DFT results

crystal	space group	case	theory	remark	result
rutile GeO2	P42/mnm	As on Ge's site, charge 0, spin 1/2, about D2h symmetry, nucleus: Ge with 6 O at 1.86 to 1.91 Å, 3.45 Å from the atom with the most spin, mean of 4 alike	r²SCAN on HSE06 geometries	this charge is never the stable one; the isotropic part lacks core polarization	isotropic hyperfine coupling A_iso of the ⁷³Ge nucleus -22.3 MHz; ⁷³Ge dipolar hyperfine constant T (A∥ = a_iso + 2T) -0.23 MHz
loss of one H atom from adsorbed CH3OH to the Ru(0001) surface, leaving CH3O* and H*, at a CH3 precoverage of 5.9 per nm²	-	supercell area of 1.02 nm²	rev-vdW-DF2	not checked against measurements	ΔE_rxn (species adsorbed separately) -0.55 eV